ordered Sr0.5Ca0.5SO4 [R-3] / PBEsol / lowest q = 0 optical phonon frequency ν_opt (minus sign if imaginary) 56.78 cm⁻¹ / average high-frequency dielectric constant 2.800 / direction-averaged n(0) 1.673 / Δn (ne − no) -0.021
CdRb2F2Cl2 [I4/mmm], at a pressure of 3 GPa / r2SCAN / εs 5.4
GeSi2 [I-4m2] / PBEsol on HSE06 bands + spin-orbit coupling (remark: doubtful) / electron mobility in the ab plane at 300 K 1442 cm²/Vs / average μe perpendicular to the stress direction at T = 300 K 1442 cm²/Vs
CoTiGe [P-62m], +3.6% isotropic strain within the (0001) plane / PET-OMat-S (machine-learned potential) / lowest q = 0 optical phonon frequency ν_opt (minus sign if imaginary) 41.84 cm⁻¹